First-principles data

When K substituting for Cs in Cs2Sb2Al2O7 (P-3m1) (1 in 6) is calculated with LDA (remark: doubtful: it includes the strain energy of another functional's geometry), the energy of substitution is 0.2 eV. We ran PBEsol on Sn at the Ga position (Sn_Ga) (site 1 of 2) in trigonal Ga2AlN3 (P31m, No. 157) (1 in 12) and found that its energy of substitution is 3.2 eV. We ran rMS-RPBEl on Ta at the Sr position (Ta_Sr) in tetragonal SrLa4 (I4/mmm, No. 139) (1 in 5) (remark: doubtful: it includes the strain energy of another functional's geometry) and found that its energy of substitution is 2.5 eV. When Sn at the Ga position (Sn_Ga) (site 2 of 6) in trigonal Ga3P2As (P3m1, No. 156) (1 in 24) is calculated with PET-OMat-S (machine-learned potential), the energy of substitution is 1.1 eV. When Nb substituting for Ba in Ba2BiTaO6 (R-3) (1 in 6) is calculated with r2SCAN, the energy of substitution is 3.8 eV. We ran PET-OMat-S (machine-learned potential) on P substituting for S in Ga2SSeTe (Cm) (1 in 6) and found that its energy of substitution is 1.1 eV. We ran SCAN+rVV10 on Rh at the Ta position (Rh_Ta) in wolframite-type GaTaO4 (1 in 4) (remark: doubtful: it includes the strain energy of another functional's geometry) and found that its energy of substitution is 8.9 eV. We ran r2SCAN on K at the Sr position (K_Sr) in cubic ordered Ba0.5Sr0.5Al2 (F-43m, No. 216) (1 in 4) and found that its energy of substitution is 1.2 eV. We ran PBEsol on Os substituting for Fe (next to 7 Fe, 3 Ni and 4 P) in Fe2NiP (P1) (1 in 16) (remark: doubtful: it relaxed to a cell whose proportions differ from the given one's by over 8%) and found that its energy of substitution is 1.1 eV. We ran PBEsol on C substituting for N in Al4NPAs2 (Pmm2) (1 in 4) and found that its energy of substitution is 2.6 eV. We ran SevenNet-l3i5 (machine-learned potential) on Bi at the Te position (Bi_Te) in monoclinic Cu2CdGeSe3Te (Cm, No. 8) (1 in 4) and found that its energy of substitution is 1.0 eV. We ran HSE06 on Au at the Cu position (Au_Cu) (next to 2 Ag, 6 Cu and 4 Pd) in tetragonal Pd2AgCu5 (I4/mmm, No. 139) (1 in 20) (remark: doubtful: it includes the strain energy of another functional's geometry) and found that its energy of substitution is 0.0 eV. We ran PBEsol on Sr at the Rb position (Sr_Rb) in tetragonal RbCuC2 (P42/mmc, No. 131) (1 in 8) and found that its energy of substitution is -0.7 eV. We ran r²SCAN+rVV10 on Co at the Ta position (Co_Ta) (10-fold site) in orthorhombic Ta2Si (Pnma, No. 62) (1 in 16) and found that its energy of substitution is 1.1 eV. When Sn at the Ga position (Sn_Ga) (site 2 of 3) in tetragonal Sr2Rh3PtGa4 (P-4m2, No. 115) (1 in 16) is calculated with r2SCAN, the energy of substitution is 0.3 eV. When Ni substituting for Si in ScZr4TiSi4 (P4/m) (1 in 16) is calculated with LDA (remark: doubtful: it includes the strain energy of another functional's geometry), the energy of substitution is 1.7 eV.